DFT results

## HfPtAl (space group P-62m, hexagonal), Pd substituting for Pt (PdPt) (next to 3 Al and 6 Hf), 1/9 substitution
r2SCAN meta-GGA results
N(E) within ~0.4 eV of EF: 0.309 states/eV per atom

## Ta2WMo2Si3 (space group C2/c, monoclinic), neutral Si vacancy defect (VSi) (next to 4 Mo, 2 Si and 4 Ta), supercell of 32 atoms
GGA-PBEsol results
N(E) within ~0.4 eV of EF: 0.545 states/eV per atom

## anti-CdI2-type Ti2O (space group P-3m1), N substituting for O, 1 in 9
r2SCAN meta-GGA results
N(E) within ~0.4 eV of EF: 0.362 states/eV per atom

## TiWPt2Al4 (space group Pmm2), Pb substituting for Al (site 2 of 4), 1 in 16
r2SCAN meta-GGA results
N(E) within ~0.4 eV of EF: 0.505 states/eV per atom

## BaPtIn3 (space group P4/nmm, tetragonal), neutral In vacancy defect (VIn) (next to 4 Pt), supercell of 30 atoms
GGA-PBEsol results
N(E) within ~0.4 eV of EF: 0.491 states/eV per atom

## A15 Mo3Ge (space group Pm-3n)
DFT-LDA results
N(E) within ~0.4 eV of EF: 0.522 states/eV per atom

## TaMnIrRh (space group I-4m2, tetragonal), neutral Rh-on-Ir antisite (RhIr), supercell of 32 atoms
GAM results
N(E) within ~0.4 eV of EF: 0.781 states/eV per atom
net μ_spin per cell: 0.001 μB
largest atomic spin magnetic moment: 3.504 μB

## Hf2NiSi3 (space group Fmmm, orthorhombic)
HSE06 hybrid DFT results
N(E) within ~0.4 eV of EF: 0.193 states/eV per atom

## Pt5Al3 (space group Pbam, orthorhombic), Pd substituting for Pt (PdPt) (next to 5 Al and 7 Pt), 1/20 substitution
HSE06 hybrid DFT results
N(E) within ~0.4 eV of EF: 0.232 states/eV per atom

## La3Rh2Pt7 (space group C2/m), neutral Pt vacancy (6-fold site), 36-atom cell
r2SCAN+rVV10 results
N(E) within ~0.4 eV of EF: 0.705 states/eV per atom

## MoMnFeAl (space group F-43m), Cu substituting for Mn, 1 in 8
GGA-PBEsol results
N(E) within ~0.4 eV of EF: 0.595 states/eV per atom

## Ba2AuZn3 (space group Fmmm, orthorhombic), neutral Ba vacancy defect (VBa) (next to 4 Au and 8 Zn), supercell of 36 atoms
HSE06 hybrid DFT results
N(E) within ~0.4 eV of EF: 0.590 states/eV per atom

## Ta12Cr (space group R-3m, rhombohedral)
rMS-RPBEl results
N(E) within ~0.4 eV of EF: 0.824 states/eV per atom

## Rh3Co5 (space group I-4m2)
SOGGA results
N(E) within ~0.4 eV of EF: 1.467 states/eV per atom
spin polarization near EF: -29.49 %
largest atomic spin magnetic moment: 1.758 μB

## ZrCuGaGe (space group P4/nmm, tetragonal), neutral Ge vacancy defect (VGe), supercell of 32 atoms
HSE06 hybrid DFT results
N(E) within ~0.4 eV of EF: 0.438 states/eV per atom

## Lu4Co2Sn5 (space group C2/m)
SCAN+rVV10 results
N(E) within ~0.4 eV of EF: 0.553 states/eV per atom

## Ti4FeZn (space group P4/mmm, tetragonal), neutral Fe vacancy defect (VFe), supercell of 24 atoms
TM results
N(E) within ~0.4 eV of EF: 0.862 states/eV per atom

## Nb5Te4 (space group I4/m), W substituting for Nb (7-fold site), 1 in 15
optB88-vdW results
N(E) within ~0.4 eV of EF: 0.647 states/eV per atom

## LaAl2C2 (space group P-3m1), neutral C vacancy, 30-atom cell
MS-PBEl results
N(E) within ~0.4 eV of EF: 0.259 states/eV per atom

## TiNbO4 (space group Pmma)
HSE06 hybrid DFT results
N(E) within ~0.4 eV of EF: 0.123 states/eV per atom
spin polarization near EF: 97.26 %
largest atomic spin magnetic moment: 0.337 μB

## Sr2Ir3Rh (space group R-3m, rhombohedral), neutral Ir vacancy defect (VIr), supercell of 24 atoms
vdW-DF3-opt1 results
N(E) within ~0.4 eV of EF: 1.051 states/eV per atom

## La2PdCu3Al4 (space group P-4m2, tetragonal)
DFT-LDA results
N(E) within ~0.4 eV of EF: 0.678 states/eV per atom

## ordered CoAl0.5Ga1.5 (space group Pn-3m, cubic)
r2SCAN meta-GGA results
N(E) within ~0.4 eV of EF: 0.597 states/eV per atom
energy of mixing ΔE_mix (reference states: CoAl2 and CoGa2, both in space group Fm-3m): -6.295 meV atom⁻¹

## Zr3Ni4Si4 (space group Immm, orthorhombic)
r2SCAN meta-GGA results
N(E) within ~0.4 eV of EF: 0.378 states/eV per atom